NbC/AlN (8 ML)/GaN under −2.4% strain with In in plane 3 of the channel
functional: our DFT code (PBE)
remark: planes in order from the GaN
sheet carrier density ns: 11.7 10¹²/cm²
smallest buckling of any nitride plane: 0.62 Å
depth of the 2DEG: 6.03 Å
subband splitting energy: 1.14 eV

Ga-doped Ge with a doping level of 10^20.05 cm⁻³ and a growth temperature of 700 °C
functional: HSE (25% exact exchange in Si, 33% in Ge) defect energies in mass action
remark: an upper limit
log₁₀ of the concentration of compensating charges in cm⁻³: 12

PtNaAs in I41md, No. 109
functional: r2SCAN
ΔHf: -0.53 eV/atom

CeNiSn in Pnma
functional: r2SCAN
ΔHf: -0.62 eV/atom

half-Heusler TiCoSb in F-43m
functional: r²SCAN+rVV10
magnetic moment: 0.00 μB per atom

Pt3Sn/Re/Pd(111) at +2% strain, 50 °C
functional: RPBE harmonic vibrations
stretching frequency ν(M–CO) at the on-top site: 444 cm-1
C–O stretching frequency of atop CO: 2052 cm-1

PtLaH (130) in Cmcm, No. 63
functional: r²SCAN+rVV10
surface energy σ: 1.08 J/m2

Ba2LaPt2 in P-3m1
functional: LDA
volumetric mass density: 7.80 g cm⁻³
DOS at the Fermi level: 0.69 per eV per atom

3C-SiC:NV⁻ (cap Sn/Sn/Sn, strain ε = (−2%, −2%, +2%))
functional: ΔSCF r²SCAN with transition dipole from the orbitals
1/Γ_rad: 50.1 ns

NC–Si(O)–NH–Si–CH3 dimer on a +1% strained surface
functional: VASP (PBE, initial state)
2p core-level shift (CLS) of the right-hand silicon atom: 0.06 eV

SiO2: α-quartz with 1 B, 2 O and 1 H added, structure f4c23f
functional: our DFT code (PBEsol)
E − E_initial: -0.13 eV

Be-doped (10^16.6 cm⁻³) GaP alloyed with 30% GaAs and grown at 750 °C with an anion share of 0.4
functional: HSE (33% exact exchange) with charged-cell correction
acceptor energy level: 0.0336 eV